| formula | space group | system | theory | result |
|---|---|---|---|---|
| SrMgCo2F8 | P2/m | (011) surface, ending in half a plane of MgF2 over F | r²SCAN+U | outward displacement of the outermost Mg atoms relative to the slab centre -0.87 Å |
| hexagonal Pr2Co2I | P6_3/mmc | (10-10)-oriented surface, half a layer of Pr termination above Co2I | r²SCAN+rVV10 | outward displacement of the outermost Pr atoms relative to the slab centre -0.08 Å |
| tetragonal TbMn4Al8 | I4/mmm | (110)-oriented surface, half a layer of Mn termination above 2 Al | r²SCAN | outward displacement of the outermost Mn atoms relative to the slab centre 0.11 Å |
| orthorhombic BaSr2ZnO4 | Cmcm | (130)-oriented surface, half a layer of Zn termination above Ba | r²SCAN | outward displacement of the outermost Zn atoms relative to the slab centre -0.34 Å |
| trigonal YF3 | P-3c1 | (10-11)-oriented surface, F termination above half a layer of F, half a layer of F and Y | r²SCAN | outward displacement of the outermost F atoms relative to the slab centre 0.09 Å |
| tetragonal NbSiP | P4/nmm | (001)-oriented surface, P termination above Nb | r²SCAN | outward displacement of the outermost P atoms relative to the slab centre -0.07 Å |
| monoclinic Nb9WO25 | C2 | (100)-oriented surface, half a layer of O termination above NbO | r²SCAN+U | outward displacement of the outermost O atoms relative to the slab centre -0.21 Å |
| Sr2CuFeO3S | P4/nmm | (001) surface, ending in half a plane of Cu over S | r²SCAN | outward displacement of the outermost Cu atoms relative to the slab centre -0.56 Å |
| double perovskite Sr2TmSbO6 | - | (10-1)-oriented surface, O termination above O and O | r²SCAN | outward displacement of the outermost O atoms relative to the slab centre -0.36 Å |
| trigonal Ba3CaIr2O9 | P-3m1 | (0001)-oriented surface, half a layer of Ca termination above Ba | r²SCAN | outward displacement of the outermost Ca atoms relative to the slab centre -0.19 Å |
| orthorhombic K2Te3 | Pnma | (100)-oriented surface, Te termination above K2Te | r²SCAN+rVV10 | outward displacement of the outermost Te atoms relative to the slab centre -0.19 Å |
| monoclinic SrPO3F | P2_1/c | (102)-oriented surface, F (out of SrPO2F) termination above SrPO2 (out of SrPO2F) and O | r²SCAN | outward displacement of the outermost F atoms relative to the slab centre -0.10 Å |